Calculated properties

Within r²SCAN+rVV10, ordered InSb0.5As0.5 in P-4m2, #115 is found to have a net spin moment of 0.00 Bohr magnetons per atom. Within HSE06 hybrid DFT, LiCuPO4 in P21/c is found to have a net spin moment of 0.00 Bohr magnetons per atom. Within r²SCAN+rVV10, platinum indium telluride (PtIn2Te5) in P-3m1, #164 is found to have a net spin moment of 0.00 Bohr magnetons per atom. gadolinium nickel oxide (Gd2Ni2O5) in Pnma, #62 was studied in r²SCAN+U, where its net spin moment equals 0.00 Bohr magnetons per atom. Within r2SCAN meta-GGA, Ge3Si in P-4m2 is found to have a net spin moment of 0.00 Bohr magnetons per atom. SrCu3SbO5 in C2/m, #12 was studied in r2SCAN meta-GGA, where its net spin moment equals 0.00 Bohr magnetons per atom. NiSnSb2S6 in P-31m, #162 was studied in r²SCAN+rVV10, where its net spin moment equals 0.00 Bohr magnetons per atom. Cu2O(SeO4) in P4_12_12, #92 was studied in r²SCAN+U+rVV10, where its net spin moment equals 0.00 Bohr magnetons per atom. BaLa3Y2ScHfO12 in P-1 was studied in r2SCAN meta-GGA, where its net spin moment equals 0.00 Bohr magnetons per atom. Within r2SCAN meta-GGA, tungsten disulfide in Pnma, #62 is found to have a net spin moment of 0.00 Bohr magnetons per atom. Within r2SCAN meta-GGA, intermetallic Y2MgCo5Ni4 in Cm, #8 is found to have a net spin moment of 0.71 Bohr magnetons per atom. ilmenite-type zinc metastannate was studied in r2SCAN meta-GGA, where its net spin moment equals 0.00 Bohr magnetons per atom. Fe2AlSn in P4/nmm was studied in r2SCAN meta-GGA (remark: the magnetic order is undecided), where its net spin moment equals 1.22 Bohr magnetons per atom. Within r2SCAN meta-GGA, Rb3BaNi2Ir2O12 in R3m, #160 (remark: the magnetic order is undecided) is found to have a net spin moment of 0.35 Bohr magnetons per atom. Within r2SCAN meta-GGA, intermetallic SrCuIn5 in I4/mmm, #139 is found to have a net spin moment of 0.00 Bohr magnetons per atom. Fe2O(AsF6)4 in Pmc21 was studied in r²SCAN+U+rVV10, where its net spin moment equals 0.00 Bohr magnetons per atom. Within r²SCAN+U+rVV10, Co2In2ZrTeO10 in P2_1/c, #14 (remark: the magnetic order is undecided) is found to have a net spin moment of 0.00 Bohr magnetons per atom. Within r2SCAN meta-GGA, W3SiN6 in P-31m, #162 is found to have a net spin moment of 0.00 Bohr magnetons per atom. zinc iron vanadium oxide (ZnFeVO5) in C2/c, #15 was studied in r²SCAN+U, where its net spin moment equals 0.00 Bohr magnetons per atom. Within r²SCAN+rVV10, AgSbTe3 in P21/m is found to have a net spin moment of 0.00 Bohr magnetons per atom. Within r²SCAN+rVV10, ruthenium indium antimonide (Ru2InSb5) in Cmc2_1, #36 is found to have a net spin moment of 0.00 Bohr magnetons per atom. Within HSE06 hybrid DFT, Sc2MoO5 in P21/c is found to have a net spin moment of 0.00 Bohr magnetons per atom. Within r²SCAN+rVV10, aluminum rhodium oxide (Al3RhO6) in R-3, #148 is found to have a net spin moment of 0.00 Bohr magnetons per atom. Within r2SCAN meta-GGA, lanthanum rhodium selenide (La2RhSe) in P6_3/mmc, #194 (remark: the magnetic order is undecided) is found to have a net spin moment of 0.06 Bohr magnetons per atom.